* gas-phase dissociative ionization e⁻ + AsH(tBu) → AsH + tBu⁺ + 2 e⁻: ωB97M-V//ωB97X-D3(BJ) (remark: not checked against measurements) E_th (thermochemical, 0 K) 8.83 eV
* appearance of O⁺ from gaseous IrOBr3 under electron impact (co-products: IrBr3 + 2 e⁻): ωB97M-V//ωB97X-D3(BJ) (remark: not checked against measurements) E_th (thermochemical, 0 K) 17.59 eV
* NiAl(110) with a terrace Cl coverage of 4.3 nm⁻², etch step *AlCl + *Cl → AlCl2(g) (the Al is an adatom, and takes Cl from the terrace), 0.92 nm² surface cell: rev-vdW-DF2//r2SCAN+rVV10 (remark: not checked against measurements) reaction energy to the adsorbed products, before desorption -0.46 eV
* bulk AlF3 (R-3c), etch reaction AlF3(s) + HI(g) → AlF2I(g) + HF(g): r2SCAN+rVV10 overall reaction energy per atom removed 3.75 eV
* clean (0001) surface of ruthenium, reaction Ru(tmm)(CO)3 → C7H5O3Ru* + H* (by C-H scission; Ru(tmm)(CO)3 = tricarbonyl(trimethylenemethane)ruthenium) at a full inhibitor layer of 1,2,4-triazole (bound by triazole → C2H3N3*; 3.8 per nm²), less one molecule per cell,, at a gas pressure of 10 Pa, in a 1.57 nm² simulation cell: transition-state theory on optB88-vdW//r2SCAN+rVV10 (remark: not checked against measurements; from a constrained structure, not a true saddle; the inhibitors move aside, over an unknown barrier; the top may be a constrained point on the way into the layer; with estimated vibrations) log10 of the first-order rate constant for reaction of the adsorbed species, in s⁻¹, at 250 °C 11.0, log10 of the backward rate constant (s⁻¹) at 250 °C 5.5, log10 γ (γ = reaction probability per collision) at 250 °C 0.0
* clean (111) surface of copper, RuO4 adsorbed on a full inhibitor layer of hexanethiol (bound by HexSH → C6H13S* + ½ H2; 6.1 per nm²), less one molecule per cell,, 1.48 nm² supercell: r2SCAN+rVV10 nearest-neighbour distance from the molecule's O to surface Cu 1.91 Å, z-position of the precursor Ru relative to the top heavy atom of the undisturbed layer -6.6 Å, net Bader charge of the adsorbed molecule -1.52 e
* rutile TiO2 with 2 Ga for Ti and 1 O vacancy in 8 formula units, lowest arrangement found, (110) film clamped to the lattice of IrO2, space group P1, the ideal rutile cell's axes a ≤ b: DFT-PBEsol (remark: not checked against measurements; for one orientation of the dopants; the cell is polar, so this may be a frozen ferroelectric's response; undoped rutile TiO2 comes out much too soft; includes local shifts around the defects) ionic polarization calculated from formal charges 19.6 μC/cm²
* clean (110) surface of tungsten, WCl5 adsorbed on a full inhibitor layer of bis(dimethylamino)dimethylsilane (bound by SiMe2(NMe2)2 → SiC4H12N* + C2H6N*; 1.3 per nm²), 1.48 nm² supercell: transition-state theory on rev-vdW-DF2//r2SCAN+rVV10 (remark: not checked against measurements; it binds more strongly between the inhibitors; the adsorbed precursor is ionized, so this holds only at about one per cell; with estimated vibrations) Arrhenius activation energy of molecular desorption at 400 °C 1.05 eV, log10 k_des (k_des in s⁻¹) for desorption of the intact molecule at 250 °C 6.8, log10 k_des (k_des in s⁻¹) for desorption of the intact molecule at 400 °C 9.1, log10 k_des (k_des in s⁻¹) for desorption of the intact molecule at 550 °C 10.5
* amorphous ternary oxide containing indium and gallium in a mole ratio of 1 to 5, O atom (bonded to 1 In and 2 Ga; 3.16 Å from the defect) at interstitial H (charge +1; as a hydroxyl; nearest metals In at 2.4 Å, Ga at 2.5 Å, In at 2.6 Å, Ga at 3.0 Å and Ga at 3.4 Å): LAK on r2SCAN geometries (remark: such values missed their lab check; a learned potential made the glass) ¹⁷O quadrupole coupling constant (C_Q) 3.73 MHz
* Si, substitutional Pt, ground-state configuration in each charge state: DFT-HSE06 (remark: the spin is unsure) formation enthalpy change ΔH_f of the defect (q = -1, E_F = E_VBM) at -1.5% hydrostatic volumetric strain -19 meV, formation enthalpy change ΔH_f of the defect (q = -1, E_F = E_VBM) at +1.5% hydrostatic volumetric strain 16 meV, change in defect formation energy at +2% biaxial strain in the (001) plane, most favorable orientation, charge state -1, Fermi level at the VBM -385 meV, E_form(ε = -1%) − E_form(ε = 0), uniaxial σ ∥ [110], q = -1, E_F = E_V, lowest-energy orientation -148 meV, E_form(ε = +1%) − E_form(ε = 0), uniaxial σ ∥ [110], q = -1, E_F = E_V, lowest-energy orientation -136 meV
* free pair of neutral technetium and cesium atoms, lowest unrestricted SCF solution located: scalar-relativistic CCSD(T) (remark: unlike r2SCAN's) difference between the numbers of majority- and minority-spin electrons at 0.5 Å 2, difference between the numbers of majority- and minority-spin electrons at 0.6 Å 0.00, difference between the numbers of majority- and minority-spin electrons at 1.8 Å 2, difference between the numbers of majority- and minority-spin electrons at 2 Å 2
* an adlayer of NH on Si-terminated hexagonal MoSi2(10-11), 1.07 nm² cell: RPBE//rev-vdW-DF2 (remark: not checked against measurements; the surface itself rearranges; at best metastable in rev-vdW-DF2) adsorbate formation energy averaged over the layer, 18.7 nm⁻², with chemical potentials set by NH3(g) and H2(g) 0.39 eV
* freestanding ZrO2 membrane with (100) faces and 6 cation layers, derived from the polar oIII polymorph (Pca2_1), polar axis: c, adsorbed HCl: 1 per face, cell area: 26 Å²: HSE06 on r2SCAN+rVV10 geometries (remark: not checked against measurements; sensitive to the arrangement of H; the k-mesh can miss a band edge) average bulk-based EA of the two surfaces 3.69 eV
* tetragonal PbTiO3 (P4mm), Si on Pb's site: DFT-HSE06 (remark: a lower state may be missing; the host's gap is unsure) E(2+/1+) - E_VBM 2.54 eV, E_CBM - E(2+/1+) 0.60 eV, E(1+/0) - E_VBM 2.84 eV, E_CBM - E(1+/0) 0.30 eV
* SiH2OCH3* → CH3O* + SiH2* on Si-terminated NbSi2(10-12): optB88-vdW//rev-vdW-DF2 (remark: not checked against measurements; the surface itself rearranges) ΔE_r (each adsorbed species calculated separately) -0.19 eV
* B on Si's site near the interface of HfO2/SiO2 on Si0.75Ge0.25(001) strained to Si, 3.1 Å deep in Si0.75Ge0.25, from interface 1 at its top (001) face bordering SiO2: HISS (remark: one site in one model; shallow levels aren't counted) stable charge state q for E_F anywhere in the Si0.75Ge0.25 band gap -1 e
* the aqueous cleavage of the Zr-O bond of Zr(OH)3-OZr(OH)3 (a cluster model of ZrO2) by NH2OH (by its O), 3 further explicit waters, etchant at 1 mol/L, direct path with no adduct: ωB97M-V/SMD//B3LYP-D4 (remark: this method missed its lab check; the metal has fewer neighbors than in many solids, so may react far more easily than its film; the metal may hold too few waters; ωB97M-V's barriers on metals are below measured ones; forms with a further bridge, which can be much lower, were left out) activation free energy at 25 °C (largest rise from the reactants or any earlier minimum) 51.0 kJ mol⁻¹, log10 k (Eyring, per bond, k in s⁻¹, 25 °C, 1 M etchant) 3.9
* gaseous CHClI2, name: chlorodiiodomethane: B2GP-PLYP-D3(BJ)//ωB97X-D3(BJ) (remark: not checked against measurements; not a one-electron transition, so may not be a spectrum's first strong band) anion vertical detachment energy (anion consists of loosely bound fragments) 3.36 eV
* amorphous Si3N4 surface bearing 4.3 fluorine atoms and 4.3 NH groups per square nanometer, etch step (*N)2SiF2 + HF(g) + HF(g) → (*N)SiF3 + *NH + HF(g) (HF breaking the Si-N back bond, with a second HF as the proton's relay; once the site has reacted with 1 HF), reacting Si: initial d(Si-F) = 1.58, 1.58 Å, d(Si-N) = 1.72, 1.74 Å, 1.72 Å bond broken, 1.16 nm² supercell: r2SCAN+rVV10 (remark: not checked against measurements; one patch of a glass that a learned potential made; one site of one small amorphous model; the surface is metastable, as it has a lower form) energy of co-adsorption of both molecules prior to reaction (exothermic negative) -1.03 eV, reaction energy from separated reactants to separated products at the most favorable site found -1.49 eV
* surface V_Al on RuAl(111) (CsCl prototype, Al termination), unreconstructed surface, lowest-energy termination: RPBE (remark: the same calculation in r2SCAN missed its lab check on pure metals' adatoms; this ideal face wouldn't be stable in equilibrium; uses lower magnetic states in which it wasn't relaxed) migration energy E_m 1.10 eV, Arrhenius activation energy for diffusion (formation + migration), stoichiometric material at 300 °C 1.41 eV
* InP (#216), compressed along the [100] axis, cell otherwise free to relax: DFT-r2SCAN deformation energy (24% compressive strain) 199.7 meV atom⁻¹, deformation energy (26% compressive strain) 227.6 meV atom⁻¹, deformation energy (28% compressive strain) 256.1 meV atom⁻¹, deformation energy (30% compressive strain) 285.4 meV atom⁻¹
* near-interfacial V_O defect containing 2 added Cl atoms, a-SiO2 on a-InGaZnO4, at a depth of 0.8 Å in amorphous InGaZnO4 from interface 1: DFT-HSE06 (remark: one site in one model; a lower structure may be missing; includes a wider rearrangement of the stack; not checked against measurements) total detachment energy of 2 Cl to free atoms, Fermi level at midgap of amorphous InGaZnO4 1.95 eV, binding energy of 2 Cl relative to free atoms (positive = bound), with the Fermi level at the conduction band minimum of amorphous InGaZnO4 4.57 eV
* Al4Ca (I4/mmm): DFT-r2SCAN (remark: not checked against measurements) E_f(Schottky) per formula unit, defects at infinite separation 3.33 eV, antisite defect pair formation energy in the dilute limit, without binding energy 3.86 eV, formation energy of an Al Frenkel pair (isolated vacancy and interstitial) 2.74 eV, formation energy of an Ca Frenkel pair (isolated vacancy and interstitial) 4.53 eV
* Ag (#225), freestanding 1.85-nm-thick (100)-oriented thin film, 9 monolayers: DFT-r2SCAN density of states at the Fermi level 0.258 states/(eV atom)
* non-crystalline In–Ga–Zn oxide with [In]:[Ga]:[Zn] = 3:1:2, O atom (bonded to 4 In at 2.09 to 2.54 Å), undefected host, quenched structure no. 7: r2SCAN with semicore states (remark: such values missed their lab check; a learned potential made the glass; the sign means little, as η is near 1) ¹⁷O quadrupole coupling constant (C_Q) -2.85 MHz
* Ge (Fd-3m), under a constant hydrostatic pressure of 4 GPa, in tension along [100], other stresses relaxed, stress and strain counted from the hydrostatic state: DFT-PBEsol σ_true (tension, ε = 15%) 14.0 GPa, σ_true (tension, ε = 17.5%) 15.5 GPa, σ_true (tension, ε = 20%) 16.6 GPa, σ_true (tension, ε = 22.5%) 17.1 GPa, σ_true (tension, ε = 25%) 16.5 GPa
* amorphous Al2O3 with 7.2 OH per nm², reaction [C6H4N3]* + MoCl5 → Cl* + [C6H4N3]MoCl4 at a full inhibitor layer of benzotriazole (bound by benzotriazole + OH* → C6H4N3* + H2O; 3.6 per nm²), 1.11 nm² cell, gas at 10 Pa: transition-state theory on rev-vdW-DF2//r2SCAN+rVV10 (remark: not checked against measurements; from a constrained structure, not a true saddle; one patch of a glass that a learned potential made; the slab has a lower form; with estimated vibrations) log10 of the net rate per site in s⁻¹ at 250 °C, ignoring competing reactions -19.5, log10 of the net rate per site in s⁻¹ at 400 °C, ignoring competing reactions -15.7, log10 of the net rate per site in s⁻¹ at 550 °C, ignoring competing reactions -13.3
* gas-phase dissociative ionization e⁻ + CuCp(N2) → CuCp⁺ + N2 + 2 e⁻: PBE0-D3(BJ)//ωB97X-D3(BJ) (remark: not checked against measurements) E_th (thermochemical, 0 K) 8.61 eV
* amorphous SiO2 with 4.1 OH per nm², reaction [C5H13O2Si]* + Ru(PhEt)(Et-chd) → [C5H13O2Si]Ru(PhEt)* + Et-chd (Ru(PhEt)(Et-chd) = (1-ethyl-1,4-cyclohexadiene)(ethylbenzene)ruthenium) at a full inhibitor layer of trimethoxy(propyl)silane (bound by Si(nPr)(OMe)3 + H* → SiC5H13O2* + CH4O; 2.8 per nm²), less one molecule per cell,, 1.45 nm² cell, gas at 10 Pa: transition-state theory on r2SCAN+rVV10 (remark: not checked against measurements; from a constrained structure, not a true saddle; one patch of a glass that a learned potential made; the constraint may raise the top; the products lie above the transition state; the slab has a lower form; with estimated vibrations) log10(A / s⁻¹) for the reaction from the adsorbed state at 250 °C 13.0, log10 of the first-order rate constant for reaction of the adsorbed species, in s⁻¹, at 250 °C -17.3
* CH3CH2CH2CH2 adsorbed on Ir(111): rev-vdW-DF2 net QTAIM charge on the adsorbate -0.02 e, ΔWF on adsorption, 1.03 nm² per adsorbate -0.74 eV, highest-frequency harmonic mode of the adsorbate 3009 cm^-1
* amorphous In-Ga-Zn oxide (In:Ga:Zn = 1:1:4), O atom (bonded to 1 In and 3 Zn; 3.58 Å from the defect) at interstitial H (charge +1; as a hydroxyl; nearest metals Zn at 2.4 Å, Zn at 2.4 Å, Zn at 2.5 Å, Zn at 2.7 Å and Zn at 2.8 Å): HSE06 on r2SCAN geometries (remark: such values missed their lab check; a learned potential made the glass) ¹⁷O quadrupole coupling constant (C_Q) 3.14 MHz
* the gas-phase dissociative ionization e⁻ + SnH(NH2)2 → Sn(NH2)2⁺ + H + 2 e⁻: r2SCAN-D4//ωB97X-D3(BJ) (remark: not checked against measurements) E_th (thermochemical, 0 K) 9.47 eV